Crystal, Symmetry, Case, Method, Remark, Result
w-Al₀.₆₇Sc₀.₃₃N:In with In at 16.7% of cation sites, -, "stress-free, one Al₂₄Sc₁₆In₈N₄₈ SQS, most favourable unconstrained ferroelectric reversal path identified in a cell of 48 f.u.", r2SCAN+rVV10, -, cell volume per cation at the saddle point 24.78 Å3; transition-state c/a ratio 1.503; calculated bandgap (at the transition state) 2.67 eV
amorphous InGaZnO4 of low density (5.24 g/cm³), -, "O atom (bonded to 4 In; 3.53 Å from the defect) at interstitial H (charge +1; as a hydroxyl; nearest metals Zn at 2.5 Å, In at 2.7 Å, Ga at 3.2 Å, Ga at 3.4 Å and Zn at 3.5 Å)", HSE06 on r2SCAN geometries, such values missed their lab check; a learned potential made the glass, C_Q (e²qQ/h) of ¹⁷O 2.28 MHz
wurtzite ZnO, P63mc, "Sn on Zn's site next to a vacancy of Zn, charge +1, spin 1/2, about C1 symmetry, nucleus: Zn with 4 O at 1.93 to 2.01 Å, 2.01 Å from the atom with the most spin", HSE06, the isotropic part lacks core polarization, ⁶⁷Zn principal hyperfine coupling constant (smallest in magnitude) -13.0 MHz; ⁶⁷Zn HFC tensor eigenvalue of intermediate magnitude -18.7 MHz; largest-magnitude principal value of the ⁶⁷Zn hyperfine tensor -19.7 MHz
pair of neutral Zr and Cs atoms in vacuum, -, most stable electronic state found, scalar-relativistic r2SCAN, -, relative energy E_rel of the second-lowest vs. the lowest electronic configuration found at 2 Å 0.19 eV; relative energy E_rel of the second-lowest vs. the lowest electronic configuration found at 2.2 Å 0.14 eV; relative energy E_rel of the second-lowest vs. the lowest electronic configuration found at 2.4 Å 0.11 eV; relative energy E_rel of the second-lowest vs. the lowest electronic configuration found at 2.6 Å 0.04 eV; relative energy E_rel of the second-lowest vs. the lowest electronic configuration found at 2.8 Å 0.04 eV; relative energy E_rel of the second-lowest vs. the lowest electronic configuration found at 3 Å 0.04 eV
titanium mononitride (TiN), "Fm3̄m, no. 225", "migration of the O interstitial, p(H₂O) = p(H₂) = 1 bar, assuming a dilute solution and no compound formation", RPBE + harmonic transition-state theory on rescaled r2SCAN geometries and vibrations, not checked against measurements, common logarithm of the permeability coefficient in atoms per metre per second at 100 °C -55.3; common logarithm of the permeability coefficient in atoms per metre per second at 400 °C -21.5; common logarithm of the permeability coefficient in atoms per metre per second at 800 °C -5.7
copper (Cu), "Fm3̄m, no. 225", "interstitial B paired with Ru substituting for Cu, 1.91 Å pair in a 108-site cell, 4 host atoms common to both first shells, B–Cu coordination number 5", RPBE on rescaled r2SCAN geometries, not checked against measurements; the lone B has another site of nearly the same energy, "E_bind (> 0 attractive, < 0 repulsive) 0.907 eV"
gas-phase dissociative electron attachment e⁻ + InMe(iBu) → In(iBu) + CH3⁻, -, -, B2GP-PLYP-D3(BJ)//ωB97X-D3(BJ), not checked against measurements, 0 K thermochemical threshold energy 1.09 eV
the reaction MoHF4* → MoF4* + H* on Mo(110), -, -, harmonic transition-state theory on optB88-vdW//rev-vdW-DF2, the same calculation in rev-vdW-DF2 missed its lab check on barriers, "log10(kf/s⁻¹) at 200 °C 12.2; log10(kf/s⁻¹) at 300 °C 12.2; log10(kf/s⁻¹) at 400 °C 12.3; log10 of the reverse rate constant in s⁻¹ at 300 °C, per site at unit coverages 7.6"
intermediate in the aqueous cleavage of the B-O bond of B(OH)2-OSi(OH)3 (a cluster model of borosilicate glass) by OH⁻ with N(CH3)4⁺, -, "3 further explicit waters, etchant at 1 mol/L, its parts already together, associative path; at this point: adduct", B3LYP-D4/C-PCM, -, B(central)–O(leaving) bond length 1.466 Å
intermediate in the aqueous cleavage of the Si-O bond of Si(OH)3-OPO(OH)2 (a cluster model of phosphosilicate glass) by F⁻, -, "3 further explicit waters, etchant at 1 mol/L, associative path; at this point: adduct", ωB97M-V/SMD//B3LYP-D4, -, Wiberg bond order between the central Si and the leaving O 0.48; IAO atomic charge at the Si centre 1.91 e; intrinsic atomic orbital (IAO) charge of the departing oxygen -1.00 e; new-bond Si–F Wiberg index 0.49
gaseous OAc, -, name: the neutral radical of the acetato ligand, ωB97M-V//ωB97X-D3(BJ), -, O 2p character of the orbital vacated on vertical ionization 84 %; C 2p character of the orbital vacated on vertical ionization 11 %; r.m.s. radius of the orbital that loses an electron on vertical ionisation 1.4 Å
pair of neutral Hf and Re atoms in vacuum, -, "lowest state found, impact parameter b = 0, vs. Ecm", scalar-relativistic ωB97M-V, "not checked against measurements; lacks spin-orbit coupling, which matters here", turning-point distance for a collision energy of 1 eV 1.820 Å; turning-point distance for a collision energy of 3 eV 1.738 Å; turning-point distance for a collision energy of 10 eV 1.586 Å; turning-point distance for a collision energy of 30 eV 1.408 Å; turning-point distance for a collision energy of 100 eV 1.185 Å
a-InGaZnO (In:Ga:Zn = 2:1:1), -, "O atom (bonded to 2 Ga and 2 Zn; 2.92 Å from the defect) at an O vacancy holding one H (charge -1; as H on metal; the missing O was bonded to 2 Ga and 1 Zn; nearest metals Ga at 1.7 Å, Ga at 1.9 Å, Zn at 2.4 Å, Ga at 2.6 Å and Ga at 3.7 Å)", r2SCAN, "not checked against measurements; a learned potential made the glass; the structure isn't a minimum in HSE06; metals trap two of the electrons, and in HSE06 such forms are almost never as stable as charge +1; without the cell's charged background, about 0.2 eV higher per unit of positive charge; with the core hole its sign may differ", "initial-state contribution to the O 1s binding energy shift from the average over O atoms in the defect-free film 0.49 eV; initial-state contribution to the O 1s binding energy shift, referenced to the same atom with no defect present 0.01 eV"
antiparallel bilayer of GaSe-type AlS on H-MoTe2 in AbA CbbC stacking, -, "stacking written from the bottom layer up, anion sites capitalized, lattice mismatch fully accommodated by strain", optB86b-vdW, not checked against measurements; sensitive to the choice of valence shells, energy relative to AbA BaaB stacking 13.66 meV per unit cell; vdW gap d_vdW (atomic plane to atomic plane) 3.417 Å
Pd₃Bi₂S₂, "C2/m, no. 12", "structure relaxed with r2SCAN, axes chosen so that a > b > c", HSE06 + Boltzmann transport with a constant mean free path, the same calculation in r2SCAN missed its lab check; so anisotropic that a polycrystal's value can lie far from the mean, Hall carrier concentration nH at 295 K (from the magnitude of the mean RH) 3.52 ×10²² cm⁻³; Hall mobility per nm of mean free path at 295 K 0.721 cm²/(V s)
4H-silicon carbide, -, "substitutional Br impurity at the C site (Br_C), polytype 4H, site C_h, q = +3, N_def = 1E20 cm^-3, carrier scattering excluded, direction-averaged", PBEsol (partly with r2SCAN force constants) + T-matrix and Boltzmann transport, "the same calculation in r2SCAN missed its lab check on dopants that give free carriers; from a small supercell, whose images affect the defect strongly", lattice thermal conductivity at room temperature with defect scattering from the mass difference only 182 W/(m K)
zinc-blende gallium(III) phosphide, "F4̄3m, no. 216", Zn interstitial (Znᵢ), r2SCAN, the guest may have taken a host atom's site; this charge state isn't settled, "nearest-neighbour Zn–P distance, charge state 0 2.23 Å"
a-InGaZnO (In:Ga:Zn = 1:2:1), -, "Zn atom (bonded to 4 O; to 5 O without the defect; 2.59 Å from the defect) at an O vacancy holding one H (charge +1; as H on metal; the missing O was bonded to 1 In, 2 Ga and 1 Zn; nearest metals Ga at 1.8 Å, In at 2.0 Å, Ga at 2.5 Å, Zn at 2.6 Å and Ga at 3.7 Å)", r2SCAN, "such values missed their lab check; a learned potential made the glass; the sign means little, as η is near 1", ⁶⁷Zn NQCC (C_Q) 14.0 MHz; asymmetry parameter of the nuclear quadrupole interaction 0.94
rearranged form of amorphous Si3N4 with F and NH, -, "one impact of a neutral 25 eV Ar atom, incident along the normal, aimed at a point 0.1 Å from the highest Si atom, on a line that passes 0.69 Å from F 0.6 Å above the top and 0.10 Å from Si 0.8 Å below the top, slab at 0 K", r2SCAN, "not checked against measurements; one trajectory, not a mean; a learned potential made the glass", "energy of the relaxed post-impact slab and all outgoing species at rest, relative to the initial slab plus the isolated projectile 3.65 eV"
magnesia (MgO), "Fm3̄m, no. 225", "substitutional Cu impurity at the Mg site (Cu_Mg), q = -1, without phonon-carrier scattering", HSE06 (partly with r2SCAN force constants) + T-matrix and Boltzmann transport, the same calculation in r2SCAN missed its lab check on dopants that give free carriers; the defect's scattering is probably a little low, "lattice heat conductivity for 1 × 10¹⁷ defects per cubic centimetre at room temperature 54.8 W/(m K); lattice thermal conductivity κL (300 K, 1e18 defects/cm³) 54.7 W/(m K); lattice thermal conductivity κl (300 K, 1e19 defects/cm³) 53.1 W/(m K); lattice thermal conductivity at room temperature for a defect concentration of 1 × 10²⁰ cm⁻³ 44.5 W/(m K); phonon heat conductivity for 1 × 10²¹ defects per cubic centimeter at room temperature 23.0 W/(m K)"
H₂ adsorbed on the hydroxylated monoclinic HfO₂ (1̄11) surface (2.3 terminal OH/nm² and 2.3 bridging OH/nm²), -, "molecular adsorption, coverage 0.76 nm⁻²", RPBE-D3//r2SCAN+rVV10, not checked against measurements, "electronic adsorption energy ΔE_ads, exothermic negative -0.13 eV"
a single Ru adatom on Pt(100), -, -, transition-state theory on RPBE with r2SCAN+rVV10's prefactor, the same calculation in r2SCAN+rVV10 missed its lab check on barriers, k_hop per path along the easiest direction (T = 25 °C) 2.5e-07 s⁻¹; k_hop per path along the easiest direction (T = 100 °C) 0.0017 s⁻¹; k_hop per path along the easiest direction (T = 250 °C) 41 s⁻¹; k_hop per path along the easiest direction (T = 400 °C) 11000 s⁻¹
the gas-phase ion-pair formation e⁻ + HNCO → NCO⁻ + H⁺ + e⁻, -, parent molecule: isocyanic acid, B2GP-PLYP-D3(BJ)//ωB97X-D3(BJ), not checked against measurements, 0 K thermochemical threshold energy 14.71 eV
Si segregant at the Ta-terminated Mo(110)/WC-type TaN(0001) coincidence interface, -, "areal solute density 1/1.05 nm⁻², commensurate 15:14 surface cells, θ = 0.4°, ε(TaN) = 1.4%, -0.7%", r2SCAN, "this method missed its lab check; an idealized interface, with no sites tried inside the TaN; the host has moments that may be an artifact", "Rice-Wang change in cleavage work per impurity atom (negative when embrittling), impurity left on the TaN side of the cleaved interface 0.05 eV; change in ideal work of separation per unit area on solute segregation, solute remaining on the TaN surface 0.01 J/m²"